When the surface reaction Al(N(CH₃)₂)Cl₂(ads) → AlCl₂(ads) + N(CH₃)₂(ads) on the Al termination of NiAl(100) is calculated with rev-vdW-DF2, the Al-N bond length in the transition state (breaking bond) is 3.21 angstrom, the absolute value of the transition-state imaginary frequency, frozen slab is 111 cm⁻¹, the net adsorbate charge at the transition state from Bader analysis is -1.60 e and the change in forward activation energy on including zero-point energy is -0.07 eV.
When the reaction Al(N(CH3)2)2* → Al(N(CH3)2)* + N(CH3)2* on Al-terminated Ni2Al3(10-11) is calculated with rev-vdW-DF2, the Al-N bond length in the transition state (breaking bond) is 2.97 angstrom, the absolute value of the transition-state imaginary frequency, frozen slab is 95 cm⁻¹, the net adsorbate charge at the transition state from Bader analysis is -1.26 e and the change in forward activation energy on including zero-point energy is -0.09 eV.
We ran rev-vdW-DF2 on the reaction Al(iPr-amd)* → Al* + iPr-amd* on Al/Cu-terminated θ-CuAl2(101) (iPr-amd: N,N'-diisopropylacetamidinate) (remark: the saddle has no imaginary mode on a rigid slab; the surface itself rearranges) and found that its Al-N bond length in the transition state (breaking bond) is 2.78 angstrom, its net adsorbate charge at the transition state from Bader analysis is -0.59 e and its change in forward activation energy on including zero-point energy is -0.02 eV.